With DD-PBE0 on HSE06 geometries, we obtain for the F_{O}-Ca_{Ga} associate in β-Ga2O3 (charge +1, spin 1/2, on the O site with 3 Ga at a mean 1.91 Å and the Ga site with 6 O at a mean 2.00 Å, about C1 symmetry, nucleus: F with 2 Ga at 1.90 to 2.18 Å and 1 Ca at 2.24 Å, part of the defect, 3.58 Å from the atom with the most spin) an a_iso(¹⁹F) of -0.38 MHz, an anisotropic hf coupling A_aniso of ¹⁹F (A∥ = A_iso + 2A_aniso) of 1.28 MHz and a spin density integrated over the atom's Voronoi cell of 0.000 electrons. Calculations on the Zn_{Si} defect in zinc blende SiGe (ordered alloy, total magnetic moment 2 μB for q = 0 and 1 μB for q = -1) with r2SCAN (remark: the spin is unsure; depends on the cell's size; from an extrapolated curve; such barriers missed their lab check, and real ones can be far lower) yield a height of the crossing point above the initial-state minimum in the configuration coordinate diagram, hole capture at q = -1 of 0.12 eV and a Marcus-theory energy barrier to hole capture, initial charge -1 of 0.09 eV. Calculations on the Ga_Si defect near the interface of SiO2 with the polar faces of Al0.25Ga0.75N (2.3 Å into the amorphous SiO2 from interface 1, the metal face, (0001), of Al0.25Ga0.75N against SiO2, at a site bonded to 4 O, Fermi level at the VBM of Al0.25Ga0.75N, against α-Ga and Si) with HISS (remark: one site in one model; a hybrid's energy for a metal is a doubtful reference; not checked against measurements) yield an E_form(q = -1) of 6.43 eV. Calculations on a-In-Ga-Zn-O (In:Ga:Zn = 5:1:3) containing an H_i defect with HSE06 (relaxed in HSE06) (remark: a learned potential made the glass; not checked against measurements) yield a σ(E_m,min) over sites, proton hop to another O, q = +1 of 0.23 eV. With r2SCAN on r2SCAN+rVV10 geometries, we obtain for a surface O atom (bonded to H and Si, and to Fe of the adsorbate; donating an H bond to O; 0.3 Å below the adsorbate-free surface's top heavy atom) beside the adsorbed product of the step Fe(CO)5 → Fe(CO)4* + CO on (101) surface of α-cristobalite SiO2 with a single-silanol density of 4.9 nm⁻² (at a coverage of 0.61/nm²) (remark: the product may have lower forms) a ground-state Bader charge of O of -1.45 e. Calculations on wurtzite AlN with P on 2.08% of the anion sites (stress-free, Al48PN47 cell, uniform polarization reversal through the layered hexagonal structure) with r2SCAN+rVV10 yield an anion switching displacement relative to the cations (mean) of 1.184 Å and a mean effective charge of an anion over its switching displacement of -2.97 e. Calculations on the reactant complex of the gas-phase abstraction Ir(EtCp)(CO)2 + H → Ir(cyclo[C(CHCH3)CHCHCHCH])(CO)2 + H2 (doublet state) with ωB97X-D3(BJ) yield a relative entropy at 298 K and 1 bar (vs. separated reactants) of -94.5 J/(mol K), an additional inter-reactant Ir–H bond distance of 1.59 Å, a Mayer bond order (MBO) of the additional Ir–H bond linking the reactants of 0.85, a net charge of the first reactant fragment from Hirshfeld population analysis of 0.04 e and a summed atomic spin populations Σρ_spin of the reactant 1 fragment of 1.00. Calculations on one F atom on a free-standing trigonal prismatic (1H) WS2 monolayer with one top-plane S atom removed with rev-vdW-DF2 on r2SCAN+rVV10 geometries (remark: r2SCAN+rVV10 missed the one such barrier measured; bonds of the sheet break open; partly strain, at r2SCAN+rVV10's lattice constant) yield a transition-state energy E_TS for penetration (isolated-atom reference) of 1.62 eV, an E_TS for penetration relative to ½ F2 of 2.80 eV and an energy relative to an adatom on the pristine sheet, at the transition state for passing through of 3.30 eV. Calculations on the reaction Ru(MeCp)2* → Ru(cyclo[C(CH2)CHCHCHCH])(MeCp)* + H* on Ru(0001) with harmonic transition-state theory on rev-vdW-DF2 (remark: this method missed its lab check on barriers; an adsorbate's ring lies on the surface, and has nearly left its metal) yield a log10(k_rev/s⁻¹) at 300 °C, per site at unit coverages of -7.2. With HSE06 ΔSCF on r2SCAN+rVV10 geometries, we obtain for a Si atom (bonded to 3 Cl and Si, and to 2 O of the surface) of intact adsorbed Si2Cl6 on clean monoclinic HfO2(001) surface (at a coverage of 0.95/nm²) (remark: its lab check passed, but had no case like this; the surface is metastable, as it has a lower form; at best metastable, as a reacted form is lower) a Si 2p3/2 core-level binding energy (CLBE, from the surface's pre-adsorption vacuum level, aligned to one measured peak) of 107.85 eV. With HSE06 ΔSCF on r2SCAN geometries, we obtain for Bi on La's site in hexagonal La2O3 (space group P-3m1) (charge -2, atom: Bi with 4 O at 2.34 to 2.48 Å, part of the defect) (remark: such values missed their lab check, which had only other elements; metastable, as the same atoms form a lower defect; the frozen core may make Bi's shifts too large) a Bi 4f XPS chemical shift vs. Bi on the La site (q = 0) of -1.79 eV. Calculations on the recoil ejection of H from the surface of p(2×2)-reconstructed Si(100) slab (initially adsorbate-free, tilted dimers) with HCl added at an areal density of 6.8 nm⁻² (PKA: H with 1 H–Si bond to the surface, depth from topmost atom: 1.87 Å, E_PKA = 3.861 eV, direction: outward normal, cell: 1.18 nm², temperature: 0 K, one trajectory) with r2SCAN molecular dynamics yield a vertical rise Δz of H at 2.1 fs of 0.53 Å, a vertical rise Δz of H at 4.93 fs of 1.05 Å, a vertical rise Δz of H at 9.61 fs of 1.54 Å, a vertical rise Δz of H at 18.1 fs of 2.03 Å, a vertical rise Δz of H at 29.1 fs of 2.52 Å and a vertical rise Δz of H at 40.05 fs of 3.02 Å. With r2SCAN on HSE06 geometries, we obtain for the Ir_{Si} defect in β-Si3N4 (charge -1, spin 1, about Cs symmetry, nucleus: Ir with 5 N at 1.94 to 2.51 Å, part of the defect and with the most spin) (remark: transition-metal guests' couplings missed their lab check; the ground state is unsure; the orbital term is left out, and may be large; the isotropic part lacks core polarization; in a test radical the isotropic part was over 25% off the all-electron value) an anisotropic ¹⁹³Ir hyperfine constant b (A∥ = a + 2b) of -20.1 MHz. With HSE06 + one-dimensional multiphonon theory, we obtain for the Se_{C} defect in diamond (C) (overall spin moment 1 μB when the defect charge is -1, 0 μB when it is -2, metastable arrangement when it is -1) (remark: such values missed their lab check badly, and real capture can be far faster) an electron-capture cross section of the -1 charge state at room temperature, direct multiphonon process of 9.5e-19 cm², an electron-capture cross section of the -1 charge state at 150 K, direct multiphonon process of 3e-20 cm², an electron-capture cross section of the -1 charge state at 450 K, direct multiphonon process of 5.2e-18 cm², a C_n (300 K, direct multiphonon capture, defect charge q = -1 before capture) of 1.6e-11 cm³/s and an E_σ for electron capture near 300 K, initial charge state q = -1 of 0.12 eV. With r2SCAN+rVV10, we obtain for the reaction Si-O + HBr → Si-Br + H-O of one molecule with one Si-O bond in borophosphosilicate glass with three B and two P to 14 Si (modelled as Si28B6P4O75) (at one 1.63 Å bond picked as typical, with the attacked Si bonded to 4 O, and the leaving O to 2 Si at an angle of 141° to the bond) (remark: this method missed its lab check on reaction energies; the glass is a bond-switching model) a ΔG_rxn (25 °C, each gas at 1 bar) of 1.45 eV, a ΔG_rxn (400 °C, each gas at 1 bar) of 2.03 eV and a ΔG_rxn (900 °C, each gas at 1 bar) of 2.78 eV. With ωB97X-D3(BJ), we obtain for the vapor-phase oxidative addition (OA) step RuCl2(CO)2 + H2O → RuH(OH)Cl2(CO)2 an entropy of activation at 298 K with respect to the free reactants (singlet channel, 1 bar standard state) of -151.8 J/(mol K) and a ZPE correction to the singlet barrier height measured from the isolated reactants of -0.9 kJ mol⁻¹. Calculations on the V_{O}-Ga_{Ti} associate in rutile (TiO2) (charge +2, spin 1/2, about C1 symmetry, nucleus: Ti with 6 O at 1.80 to 2.18 Å, 2.18 Å from the atom with the most spin) with HSE06 yield a p-projected spin magnetization within the atom's PAW sphere of -0.003 electrons and a d contribution to the site's PAW-sphere spin magnetisation of -0.011 electrons. Calculations on S in a subsurface interstitial site below the Si-terminated (10-11) face of MoSi2 in its hexagonal form (S coverage of 1.4 atoms/nm², most favorable site 2.15 to 4.3 Å beneath the surface) with rev-vdW-DF2 (remark: this method missed its lab check on pure metals; metastable, as a structure with a displaced host atom lies over 1 eV lower) yield an absorption energy E_abs (S from gaseous H2S minus H2, negative values exothermic) of 5.48 eV and an energy difference ΔE with respect to S at the surface adsorption site of 7.10 eV. Calculations on cubic NiAl (space group Pm-3m, no. 221) (uniaxial tension along [100] superimposed on a constant hydrostatic pressure of 8 GPa, other stress components relaxed, stress and strain relative to the hydrostatic state) with r2SCAN (remark: past the first instability in r2SCAN) yield a volume change at 37.5% tensile strain of 9.6 %. With RPBE + transition-state theory with a kT/h prefactor, we obtain for an O monovacancy near the interface of ZnO(11-20) capped with amorphous Al2O3 (2.3 Å into the ZnO from interface 1, total charge 0, reaction: the O vacancy + H2 → 2 H on its cations) (remark: one path at one site in one model; more than one step, with one saddle converged; not checked against measurements) a log10 of the forward rate constant (s⁻¹) from the ZPE-corrected barrier at 125 °C of 10.1, a log10 of the forward rate constant (s⁻¹) from the ZPE-corrected barrier at 400 °C of 11.5, a log10(k_rev/s⁻¹) with zero-point energy correction at 125 °C of -1.5 and a log10(k_rev/s⁻¹) with zero-point energy correction at 400 °C of 4.6. With HSE06, we obtain for the Mg_{Ti}-F_{O} associate in tetragonal SrTiO3 (charge 0, spin 1/2, on the O site with 4 Sr and 2 Ti at a mean 2.49 Å, about C1 symmetry, nucleus: O with 1 Ti at 1.84 Å, 1 Mg at 2.01 Å and 4 Sr at 2.72 to 2.85 Å, 2.78 Å from the atom with the most spin) (remark: this charge is never the stable one; some of the distortion may be the host's own) a p-projected spin magnetization within the atom's PAW sphere of 0.044 electrons. With r2SCAN, we obtain for F on N's site next to Sc on Ga's site in wurtzite GaN (space group P63mc) (charge +2, Cs symmetry, local vibrational mode: the only one, mainly a stretch of Sc-F, in a phonon gap) a kinetic energy distribution (KED) fraction for the F atom in the defect of 0.59, a fractional contribution to the mode kinetic energy from a Sc neighbour 2.09 Å away from the F of the defect of 0.33 and a tilt of the defect F atom's oscillation direction away from the c-axis of 73 deg. Calculations on atomic sulfur incorporated interstitially just below the (0001)-oriented Ti surface (S coverage of 1.9 atoms/nm², most favorable site 2.15 to 4.3 Å beneath the surface) with rev-vdW-DF2 (remark: this method missed its lab check on pure metals; magnetic, but relaxed without spin) yield an absorption energy E_abs (S from gaseous H2S minus H2, negative values exothermic) of -2.36 eV and an energy difference ΔE with respect to S at the surface adsorption site of 1.10 eV. Calculations on one Kr atom in amorphous phase of Nb2O5 with rev-vdW-DF2 on r2SCAN+rVV10 geometries (remark: not checked against measurements; a learned potential made the glass; in some cells one of the path's saddles is unconfirmed, so the barrier may be too low, or the gas only turns or shifts at the saddle) yield a median permeation activation energy E_P (5 cells, maximum along the most favorable pathway through the glass, measured from the free gas) of 2.64 eV and an activation energy for diffusion, from the most stable site to the top of the easiest path through the glass (median of 5 cells) of 2.39 eV.